Simulation summary

[ωB97X-D3(BJ)] pre-reactive complex of the abstraction TiF₄ + CH₃ → TiF₃ + CH₃F in the gas phase, spin doublet: entropy at 298 K and 1 bar relative to the separated reactants = -108.7 J/(mol K), Ti-C distance (additional bond between the two reactants) = 2.86 Å, Ti-C Mayer bond order (additional bond between the two reactants) = 0.22, total Hirshfeld charge on the first reactant's atoms = -0.12 e, net spin population on the first reactant's atoms = 0.13
[rev-vdW-DF2//r²SCAN+rVV10] α-cristobalite SiO2(101) with 4.9 single silanols per nm², reaction O-Zr(C5H5)(NMe2)2* → O-ZrH(C5H5)(NMe2)* + MeN=CH2 (β-hydride elimination; following O-H* + ZrCp(NMe2)3 → O-Zr(C5H5)(NMe2)2* + HNMe2; the grafted Zr is bonded to one O of the surface), 1.63 nm² cell (remark: not checked against measurements): activation barrier = 1.90 eV, reverse barrier (from the adsorbed products) = 0.29 eV, overall barrier (largest rise from any state to a later one, desorption included) = 2.29 eV
[optB88-vdW//PBE0-D3(BJ)] gas-phase reaction Zn(iPr-amd)(C2H5) → ZnH(iPr-amd) + C2H4, iPr-amd: N,N'-diisopropylacetamidinate (remark: not checked against measurements): reaction enthalpy at 298 K = 93.2 kJ/mol
[transition-state theory with Eckart tunneling on PW6B95-D3(BJ)//ωB97X-D3(BJ)] bimolecular gas-phase exchange Zn(C₂H₅)₂ + Si₂H₆ → ZnH(C₂H₅) + CH₃CH₂SiH₂SiH₃ (remark: not checked against measurements): log10 of the rate constant in cm³ molecule⁻¹ s⁻¹ (100 °C, high-pressure limit) = -31.4, log10 of the rate constant in cm³ molecule⁻¹ s⁻¹ (200 °C, high-pressure limit) = -28.0, log10 of the rate constant in cm³ molecule⁻¹ s⁻¹ (300 °C, high-pressure limit) = -25.7, log10 of the rate constant in cm³ molecule⁻¹ s⁻¹ (400 °C, high-pressure limit) = -24.1
[a collision-limit estimate on r²SCAN-D4//PBE0-D3(BJ)] gas-phase reaction Si(iPr)4 → Si(iPr)3 + iPr (remark: not checked against measurements): log10 of an upper bound on the high-pressure rate constant in s⁻¹ (200 °C) = -11.7, log10 of an upper bound on the high-pressure rate constant in s⁻¹ (300 °C) = -5.9, log10 of an upper bound on the high-pressure rate constant in s⁻¹ (400 °C) = -1.9
[LAK on r²SCAN geometries] amorphous indium gallium oxide with an atomic In:Ga ratio of 1:2, H atom (neighbours Ga at 1.72 Å (which has 4 O), Ga at 1.85 Å (4 O); nearest O at 2.32 and 2.40 Å) at an O vacancy holding two H (charge +2; as one H on metal and a hydroxyl; the missing O was bonded to 4 Ga; nearest metals Ga at 1.8 Å, Ga at 2.0 Å, Ga at 2.2 Å, Ga at 2.2 Å and Ga at 3.3 Å) (remark: such values missed their lab check, which had only other elements; a learned potential made the glass): quadrupole coupling C_Q of ²H = -0.039 MHz, field-gradient asymmetry η = 0.60
[HSE06 ΔSCF on r²SCAN+rVV10 geometries] Si0.5Ge0.5(100), with OH on each dimer's Si and H on its Ge, on alternate sides of the row, surface Si atom (bonded to O and 2 Ge, and to O of the adsorbate; 0.9 Å below the adsorbate-free surface's top heavy atom) beside reacted O2 (inserted into a surface Si-Si bond), coverage 0.82 per nm² (remark: one random arrangement of the alloy; other products may be lower): core-level Si 2p3/2 binding energy (from the vacuum level of the adsorbate-free surface, calibrated to one measured line) = 105.32 eV, core-level Si 2p3/2 binding-energy shift (relative to the substrate's own line) = 1.58 eV
[r²SCAN+rVV10 + transition-state theory with a kT/h prefactor] normal Ge-Ge bond near the interface between Ge(001) and GeO₂, 1.1 Å into the Ge from interface 1, total charge 0, reaction: Ge-Ge + H2O → Ge-OH + H-Ge (remark: one path at one site in one model; an end point may not be fully relaxed; not checked against measurements): log10 of the zero-point-corrected forward rate per second (at 125 °C) = -16.2, log10 of the zero-point-corrected forward rate per second (at 400 °C) = -4.1, log10 of the zero-point-corrected reverse rate per second (at 125 °C) = 1.6, log10 of the zero-point-corrected reverse rate per second (at 400 °C) = 6.4